Computed values

We ran DFT (r2SCAN) on intermetallic DyHg₂ [P6/mmm, #191] and found that its net spin magnetic moment with spin-orbit coupling, excluding 4f moments is 0.21 μB per formula unit.
When intermetallic Tb₂Tl [Pmmn, #59] is calculated with DFT (r2SCAN), the net spin magnetic moment with spin-orbit coupling, excluding 4f moments is 0.91 μB per formula unit.